First-principles data

| formula | space group | case | method | remark | result |
|---|---|---|---|---|---|
| tetragonal MgLa$_{2}$Zn$_{3}$In$_{4}$ | P-4m2, no. 115 | neutral Zn-on-In antisite defect (site 1 of 3), 30-atom supercell, referenced to the pure elements | DFT (PBEsol) | - | formation energy 0.24 eV |
| WPd$_{3}$ | - | film, in (100) orientation,, t$_{film}$ ≈ 9 Å, surface ∥ parent {0001}_hex, Pt replacing the outermost Pd | hybrid DFT (HSE06) | - | calculated band gap 0.00 eV |
| Zr6SeS3 | Amm2 | - | DFT (r2SCAN) | - | density 5.932 g/cm³; mean distance to the nearest neighbour 2.656 Å; lattice constant a 5.058 Å; lattice constant b 5.063 Å; lattice constant c 15.79 Å; mean distance from Se to its 5 nearest neighbours 2.739 Å |
| rhombohedral YAuO$_{2}$ | R-3m, no. 166 | (11-20) face, film thickness 12.4 Å | DFT (r2SCAN) | - | surface energy 1.06 J/m² |
| Mn3C2 | R-3c | (0001) surface, 4.4 Å film | PET-OMat-S (machine-learned potential) | - | surface energy 2.47 J/m² |
| tetragonal HfNi$_{2}$Cu | I4/mmm, no. 139 | - | AM05 | - | density of states within about 0.4 eV of the Fermi level 0.412 states/eV per atom |
| monoclinic Ti$_{3}$InN | C2/m, no. 12 | (0 1 0) face, film thickness 6.2 Å | hybrid DFT (HSE06) | - | density of states within about 0.2 eV of the Fermi level 0.501 states/eV per atom |
| In6P2As3Sb | P2/m | neutral As vacancy (site 1 of 2), 24-atom cell, from the pure elements | DFT (PBEsol) | - | formation energy 0.64 eV |
| tetragonal LaTiGe | P4/nmm, no. 129 | - | HSE12s | doubtful | magnetic moment 0.32 μB per atom |
| TiW | R3 | Nb substituting for Ti (12-fold site), 1 in 16 | r2SCAN+rVV10 | - | density of states within about 0.4 eV of the Fermi level 0.943 states/eV per atom |
| Hf$_{2}$TiS$_{5}$Se | - | neutral Se-on-S antisite defect (site 2 of 5) in a sheet, calculated in a cell of 27 atoms | DFT (r2SCAN) | - | electron affinity 5.51 eV |
| tetragonal SrZrPd$_{2}$ | P4/mmm, no. 123 | (1 1 0) face, film thickness 9.6 Å | DFT (PBEsol) | - | work function 2.98 eV |